DFT results

compound & system & functional & remark & result \\
\hline
gas-phase reaction TiCl3 → TiCl2 + Cl & - & a collision-limit estimate on ωB97M-V//PBE0-D3(BJ) & not checked against measurements & log10 of an upper bound on the high-pressure rate constant in s⁻¹ at 200 °C -30.2; log10 of an upper bound on the high-pressure rate constant in s⁻¹ at 300 °C -22.0; log10 of an upper bound on the high-pressure rate constant in s⁻¹ at 400 °C -16.2 \\
amorphous 10:1:1 indium-gallium-zinc oxide & O atom (bonded to 4 In; 2.79 Å from the defect) at interstitial H (charge -1; as H on metal; nearest metals In at 1.9 Å, In at 2.2 Å, In at 2.6 Å, In at 3.2 Å and In at 3.3 Å) & HSE06 on r2SCAN geometries & such values missed their lab check; a learned potential made the glass; usually not the lowest form at this charge & ¹⁷O QCC (C_Q) 2.38 MHz \\
amorphous SiO₂ with 4.1 OH/nm² & HfCl4 adsorbed on a full inhibitor layer of 1,2,4-triazole (bound by triazole + OH* → C2H2N3* + H2O; 3.4 per nm²), 1.45 nm² cell, gas at 10 Pa & transition-state theory on HSE06-D3(BJ)//r2SCAN+rVV10 & not checked against measurements; one patch of a glass that a learned potential made; the slab has a lower form; with estimated vibrations & log10 of the equilibrium site occupancy (fraction of sites) by the intact molecule at 250 °C, neglecting reactions 0.0 \\
strontium-doped Hf₀.₅Zr₀.₅O₂ in the polar Pca2_1 phase, Sr on 3.12% of cation sites with compensating V_O on 1.56% of O sites & stress-free, one quasi-random Zr16Hf15SrO63 cell, uniform polarization reversal through the tetragonal structure & PBEsol & not checked against measurements & polarization reversal barrier 52.2 meV per formula unit; ΔE(reversed − initial), same dopant site occupancy 26.0 meV per formula unit; spontaneous polarization Ps (half the switched charge along c) 49.2 μC/cm2 \\
SiCl₃CH₂CHCH₂ on MnP-type RhSi(011), Si-terminated, in the b < a < c axis setting & - & rev-vdW-DF2 & this method missed its lab check on binding energies & free energy of adsorption with harmonic vibrational contributions at 200 °C and 10 Pa 0.41 eV; free energy of adsorption with harmonic vibrational contributions at 300 °C and 10 Pa 0.72 eV; free energy of adsorption with harmonic vibrational contributions at 400 °C and 10 Pa 1.03 eV \\
gas-phase oxygen transfer Rh(acac)(CO) + N2O → RhO(acac)(CO) + N2 & acac: acetylacetonate & ωB97M-V//ωB97X-D3(BJ) & this method missed its lab check on transition metals' reaction enthalpies & enthalpy of reaction at 298 K -149.2 kJ mol⁻¹; ΔG_rxn (100 °C, 1 bar) -152.3 kJ mol⁻¹; ΔG_rxn (200 °C, 1 bar) -153.2 kJ mol⁻¹; ΔG_rxn (300 °C, 1 bar) -154.2 kJ mol⁻¹; ΔG_rxn (400 °C, 1 bar) -155.3 kJ mol⁻¹ \\
decomposition step of surface-bound cyclic C(CH₂)CHCHCHCHCH to cyclic C(CH)CHCHCHCHCH plus adsorbed H on Mo(110) & - & r2SCAN+rVV10//rev-vdW-DF2 & the same calculation in rev-vdW-DF2 missed its lab check & barrier height from the adsorbed reactant to the transition state 0.87 eV \\
the aqueous cleavage of the Si-O bond of Si(OSiH3)(OH)2-OSiH3 (a cluster model of SiO2) by F⁻ & 3 further explicit waters, etchant at 1 mol/L, associative path & DLPNO-CCSD(T)/CBS//B3LYP-D4 plus ωB97M-V/SMD solvation & this method missed its lab check & ΔG of the reactant complex vs. separated reactants (25 °C) 24.8 kJ mol⁻¹; free energy of the Si–F bond-forming transition state TS1 relative to the isolated reactants at 25 °C 42.5 kJ mol⁻¹; relative Gibbs energy of the intermediate adduct (25 °C, separated reactants taken as zero) 30.1 kJ mol⁻¹; Gibbs energy at 25 °C of the second transition state, where the silicon–oxygen bond breaks, referenced to infinitely separated reactants 72.0 kJ mol⁻¹; free energy of the product complex with respect to the isolated reactants at 25 °C 39.2 kJ mol⁻¹ \\
reduced-density amorphous InGaZnO₄ (ρ = 4.75 g cm⁻³) & Zn atom (bonded to 4 O; 3.48 Å from the defect) at an O vacancy (charge 0; the missing O was bonded to 3 In and 1 Ga; nearest metals In at 2.0 Å, Ga at 2.0 Å, In at 2.2 Å, In at 2.5 Å and Zn at 3.5 Å) & r2SCAN & not checked against measurements; a learned potential made the glass; with the core hole its sign may differ & Zn 1s binding energy shift in the initial-state approximation, relative to the Zn mean in the pristine film 0.23 eV; Zn 1s BE shift (initial state only, same atom, defective minus pristine) 0.06 eV \\
oxygen vacancy with incorporated hydrogen near the interface between amorphous HfO₂ and the amorphous In₃GaZn₂O₈ beneath it & 0.1 Å into the amorphous HfO2 from interface 1 & HISS & one site in one model; a lower structure may be missing; the passivant doesn't stay bonded at the defect; includes a wider rearrangement of the stack; not checked against measurements & energy required to remove the H atom to a free neutral atom at fixed defect charge +2 2.16 eV; energy released on binding a free H atom, with the Fermi level at the valence-band maximum of amorphous In₃GaZn₂O₈ 6.19 eV; energy required to remove the H atom to a free atom, with the Fermi level at midgap of amorphous In₃GaZn₂O₈ 4.59 eV; binding energy Eb referenced to an isolated H atom, positive for a bound state, for the Fermi level at the conduction band minimum of amorphous In₃GaZn₂O₈ 3.00 eV \\
gas-phase reaction SiI3OCH(CH2N(CH3)2)(CH3) → CH3N(CH3)CH2CHCH2 + SiI3OH & - & rev-vdW-DF2//PBE0-D3(BJ) & the same calculation in ωB97M-V missed its lab check on main-group barriers & activation enthalpy ΔH‡ at 298 K, one step 185.7 kJ mol⁻¹ \\
hydroxylated m-HfO₂(1̄11) (2.3 terminal OH nm⁻², 2.3 bridging OH nm⁻²) & reaction O-H* + Hf(MeCp)2Me(OMe) → O-Hf(MeCp)2Me* + MeOH (first ligand exchange), 1.31 nm² cell & HSE06-D3(BJ)//r2SCAN+rVV10 & not checked against measurements & E_ads before reaction (negative = bound) -1.85 eV; reaction energy with both reactants and products at infinite separation -1.32 eV; E_rxn with the gaseous product still adsorbed, relative to the separated reactants -1.54 eV; energy cost of desorbing the gaseous product from the surface 0.22 eV \\